Computed values

Ga2MnO4 [C2/m], (010) face, slab thickness = 6.0 Å
functional: DFT (r2SCAN)
remark: not the ground state
ionization potential: 4.7 eV

PtSe4Sn [C2/m], ultrathin sheet, number of layers: 1
functional: r²SCAN+rVV10
ionization potential: 5.8 eV

ZnTe [R-3m], sheet, 1 layer
functional: rSCAN
ionization potential: 5.4 eV
measured: ZnTe (F-43m): ionisation energy 5.79 eV

GeInS3, ultrathin sheet
functional: DFT (LDA)
ionization potential: 5.6 eV